| Compound | Symmetry | Case | Theory | Remark | Result | measured |
|---|---|---|---|---|---|---|
| cubic cesium lead trifluoride | Pm-3m, No. 221 | - | PBE0 | - | net moment 0.00 μB/atom | - |
| AlNbSe4Br4 | P-1, No. 2 | - | r2SCAN+rVV10 | - | volume 28.3 Å³/atom | - |
| Rb2Pb(SeO4)2 | R-3m, No. 166 | - | r2SCAN | - | density 5.20 g/cm³; cohesive energy 3.80 eV/atom | - |
| MnTiBr4 | P-3m1, No. 164 | - | r2SCAN+U+rVV10 | - | density 4.33 g/cm³; energy above competing phases 0 meV/atom | - |
| MnFeScO4 | P-4m2 | double counting: following, kelvin: 600 | PBEsol+DMFT at 600 K | - | magnetic ions' share of the states at the poorer edge of the gap by DMFT, taken as 0 if there is no gap or a wide band sets it 5 % | - |
| MoBeB | Pnma, No. 62 | - | r2SCAN | - | volume 9.4 Å³/atom | - |
| AgBPO2F5 | P1 | - | HSE06 | - | calculated least direct gap 5.53 eV | - |
| AgAuBr3Cl | Cc, No. 9 | - | r2SCAN+rVV10 | - | energy of formation -0.32 eV/atom | - |
| RbRhIrF6 | Pmmm, No. 47 | - | r2SCAN | - | largest atomic moment 2.01 μB; magnetisation 0.00 T; lead of parallel spins over the best other order -9 meV per magnetic atom | - |
| La6Si3Te14 | P3, No. 143 | - | HSE06 | - | calculated least direct gap 1.50 eV | - |
| ZrTa8Te | P4/nmm, No. 129 | - | PBE | - | energy of formation -0.10 eV/atom | - |
| matlockite-type EuIF | - | - | r2SCAN | the magnetic order is undecided | net moment 2.33 μB/atom | - |
| Rh2Pt5B | P3m1, No. 156 | - | r2SCAN | - | energy of formation -0.12 eV/atom | - |
| InGaSe2 | R3m, No. 160 | - | DD-r2SCANH with spin-orbit coupling | - | excess of the least direct gap over the band gap by DD-r2SCANH 0.00 eV | - |
| Cu3VO4 | I-42m | - | r2SCAN+rVV10 | - | density 5.59 g/cm³; energy above competing phases 63 meV/atom; cohesive energy 4.95 eV/atom | - |
| Cs2MnBrCl4 | P4/mmm, No. 123 | - | r2SCAN+U | - | net moment 0.00 μB/atom | - |
| Y2O3 (yttria) | R-3c, No. 167 | - | HSE06 | - | calculated least direct gap 6.16 eV | Y2O3 (Ia-3): band gap = 5.5 eV |
| KFeCl4 (potassium tetrachloroferrate(III)) | Ama2, No. 40 | - | PBE | - | calculated band gap 1.49 eV | - |
| T′-lanthanum cuprate | I4/mmm, No. 139 | - | r2SCAN+rVV10 | - | density 6.77 g/cm³; energy above competing phases -10 meV/atom; cohesive energy 6.35 eV/atom | La2CuO4 (Cmce): density = 7.03 g/cm³ (single crystal, annealed in N2) |
| Dy3HgC | Pm-3m, No. 221 | - | PBE | 4f moments left out | largest atomic moment 0.10 μB; magnetisation 0.06 T; size of the spin polarisation at Fermi level 29 %; lead of parallel spins over the best other order 6 meV per magnetic atom | - |
| Mg2Co3O5 | P-1 | - | r2SCAN+U | - | volume 9.6 Å³/atom | - |
| Ba2TaMoO6 | Fm-3m, No. 225 | - | r2SCANh | - | energy of formation -3.02 eV/atom | - |
| BaBe(OH)4 | P-1, No. 2 | - | r2SCAN+rVV10 | - | bulk modulus 52 GPa | - |
| K2Hg3Se4 | C222, No. 21 | - | HSE06 | - | net moment 0.00 μB/atom | - |
| BePO3F | P21, No. 4 | - | r2SCAN+rVV10 | - | energy of formation -2.78 eV/atom | - |
| NiMn2O4 | Imma | start: HSE06 | spin-polarised G0W0 from HSE06 | - | margin from the conduction edge up to the lowest empty d level by G0W0 from HSE06 0.00 eV | - |
| FeOsSi2 | P4/mmm, No. 123 | - | r2SCAN | - | energy of formation -0.25 eV/atom | - |
| Hf2CrRe3 | P63/mmc, No. 194 | - | PBE | - | shear modulus 75.7 GPa; Young's modulus 206 GPa | - |
| NaFe4O2N3 | Cmc21, No. 36 | - | r2SCAN | - | largest atomic moment 3.34 μB; magnetisation 0.00 T; lead of parallel spins over the best other order -694.5 meV per magnetic atom | - |
| Lu2O3 (lutetia) | R-3c, No. 167 | - | r2SCANh | - | net moment 0.00 μB/atom | - |
| Ba3Mn2MoO9 | R3m | - | r2SCAN+U | - | net moment 0.00 μB/atom | - |
| Cr2AsO6 | P42/mnm, No. 136 | - | r2SCAN | - | energy of formation -1.93 eV/atom | - |